Formula	Method	Remark	Result
AlSb/InAs0.4375P0.5625 on InAs0.4375P0.5625(110)	HSE06+SOC	-	conduction band offset E_c(second layer) − E_c(first layer) -0.720 eV; valence band offset E_v(first layer) − E_v(second layer) 0.645 eV; theoretical band gap of the first layer 0.950 eV; theoretical band gap of the second layer 0.875 eV
Si0.75Ge0.25/Ge0.9375Sn0.0625 on Si0.75Ge0.25(001)	HSE06+SOC	-	conduction band offset E_c(second layer) − E_c(first layer) 0.305 eV; valence band offset E_v(first layer) − E_v(second layer) -0.924 eV; theoretical band gap of the first layer 1.02 eV; theoretical band gap of the second layer 0.401 eV
GaAs0.75Sb0.25/Al0.25Ga0.75As0.9375Sb0.0625 on AlAs0.875Sb0.125(001)	HSE06+SOC	-	conduction band offset E_c(second layer) − E_c(first layer) 0.152 eV; valence band offset E_v(first layer) − E_v(second layer) 0.329 eV; theoretical band gap of the first layer 0.887 eV; theoretical band gap of the second layer 1.37 eV
Ba0.5Pb0.5HfO3/SrZr0.75Hf0.25O3 on Ca0.5Pb0.5HfO3(001)	a dielectric-dependent hybrid+SOC	this method failed a lab check: barrier for electrons	conduction band offset E_c(second layer) − E_c(first layer) 1.10 eV
GaAs/Al₀.₂₅Ga₀.₇₅As₀.₇₅Sb₀.₂₅, coherently strained to (001)-oriented GaAs	HSE06+SOC	-	conduction band offset E_c(second layer) − E_c(first layer) 0.237 eV; valence band offset E_v(first layer) − E_v(second layer) -0.276 eV; theoretical band gap of the first layer 1.30 eV; theoretical band gap of the second layer 1.27 eV
β-Al₁.₅In₀.₅O₃/β-Ga₂O₃, coherently strained to (010)-oriented β-Ga₂O₃	a dielectric-dependent hybrid+SOC	-	conduction band offset E_c(second layer) − E_c(first layer) -0.812 eV; theoretical band gap of the first layer 6.08 eV; theoretical band gap of the second layer 5.04 eV
Si₀.₇₈₁₂₅Ge₀.₁₈₇₅Sn₀.₀₃₁₂₅/Si₀.₁₈₇₅Ge₀.₈₁₂₅, coherently strained to (001)-oriented Si	HSE06+SOC	-	conduction band offset E_c(second layer) − E_c(first layer) 0.247 eV; valence band offset E_v(first layer) − E_v(second layer) -0.519 eV; theoretical band gap of the first layer 0.843 eV; theoretical band gap of the second layer 0.571 eV
Ge/AlAs₀.₈₇₅P₀.₁₂₅, coherently strained to (110)-oriented GaAs	HSE06+SOC	this method failed a lab check: barrier for electrons	conduction band offset E_c(second layer) − E_c(first layer) -0.0342 eV
Ge0.875Sn0.125/Si0.34375Ge0.5625Sn0.09375 on Si0.1875Ge0.8125(001)	HSE06+SOC	-	conduction band offset E_c(second layer) − E_c(first layer) 0.0324 eV; valence band offset E_v(first layer) − E_v(second layer) 0.395 eV; theoretical band gap of the second layer 0.780 eV
Al₀.₈₇₅Ga₀.₁₂₅P/Al₀.₅Ga₀.₅P, coherently strained to (001)-oriented GaP	HSE06+SOC	-	conduction band offset E_c(second layer) − E_c(first layer) 0.228 eV; valence band offset E_v(first layer) − E_v(second layer) -0.218 eV; theoretical band gap of the first layer 2.20 eV; theoretical band gap of the second layer 2.21 eV
InAs/In₀.₁₂₅Al₀.₅Ga₀.₃₇₅As₀.₂₅Sb₀.₇₅, coherently strained to (001)-oriented InAs	HSE06+SOC	-	conduction band offset E_c(second layer) − E_c(first layer) 1.13 eV; valence band offset E_v(first layer) − E_v(second layer) -0.296 eV; theoretical band gap of the first layer 0.300 eV; theoretical band gap of the second layer 1.13 eV
InP/In₀.₉₃₇₅Al₀.₀₆₂₅As₀.₃₁₂₅P₀.₆₈₇₅, coherently strained to (001)-oriented InP	HSE06+SOC	-	conduction band offset E_c(second layer) − E_c(first layer) -0.0641 eV; valence band offset E_v(first layer) − E_v(second layer) -0.171 eV; theoretical band gap of the first layer 1.38 eV; theoretical band gap of the second layer 1.15 eV
In₀.₀₆₂₅Ga₀.₉₃₇₅As/In₀.₃₇₅Ga₀.₆₂₅As, coherently strained to (001)-oriented GaAs	HSE06+SOC	-	conduction band offset E_c(second layer) − E_c(first layer) -0.248 eV; valence band offset E_v(first layer) − E_v(second layer) -0.121 eV; theoretical band gap of the first layer 1.19 eV; theoretical band gap of the second layer 0.823 eV
In₀.₀₆₂₅Al₀.₉₃₇₅N/AlN, coherently strained to (0001)-oriented In₀.₀₆₂₅Al₀.₉₃₇₅N	HSE06+SOC	-	conduction band offset E_c(second layer) − E_c(first layer) 0.457 eV; theoretical band gap of the first layer 4.95 eV; theoretical band gap of the second layer 5.45 eV
Ba₀.₅Sr₀.₅TiO₃/NaTaO₃, coherently strained to (001)-oriented K₀.₅Ag₀.₅TaO₃	a dielectric-dependent hybrid+SOC	this method failed a lab check: barrier for electrons	conduction band offset E_c(second layer) − E_c(first layer) 0.408 eV
Si₀.₅₆₂₅Ge₀.₄₃₇₅/Si₀.₉₀₆₂₅Sn₀.₀₉₃₇₅, coherently strained to (110)-oriented Si₀.₉₀₆₂₅Sn₀.₀₉₃₇₅	HSE06+SOC	-	conduction band offset E_c(second layer) − E_c(first layer) -0.215 eV; valence band offset E_v(first layer) − E_v(second layer) 0.0693 eV; theoretical band gap of the first layer 1.01 eV